Compound; Case; Theory; Remark; Result
aqueous half-reaction [Cu(C3H4N2)2(H2O)3]²⁺ + e⁻ ⇌ [Cu(C3H4N2)2]⁺ + 3 H2O; ligand, in any protonation state: imidazole; ωB97M-V/SMD//B3LYP-D4 with 12 explicit outer waters; the method's mean absolute error on like measurements is 0.19 V; standard reduction potential E° versus the standard hydrogen electrode 0.25 V
aqueous W-O scission with NH3 as the etching species (WO2(OH)-OWO2OH cluster for WO3); 3 additional explicit waters, etchant concentration 1 mol/L, via initial coordination of the entering group to the metal; PBE0-D3(BJ)/SMD//B3LYP-D4; "this method missed its lab check; includes the metal's uptake of water; the metal may hold too few waters; forms with a further bridge, which can be much lower, were left out"; "G(reactant complex) − G(separated reactants) at 25 °C -69.8 kJ mol⁻¹; G_rel of the W–N bond-forming, H-transfer transition state TS1 (25 °C, zero at separated reactants) 7.2 kJ mol⁻¹; Gibbs free energy of the intermediate (bond intact, new non-water ligand on the metal) relative to the separated reactants at 25 °C -47.2 kJ mol⁻¹; free energy of the second transition state (W–O bond breaking) relative to the isolated reactants at 25 °C -2.5 kJ mol⁻¹; product-complex free energy at 25 °C, referenced to the free reactants -28.4 kJ mol⁻¹"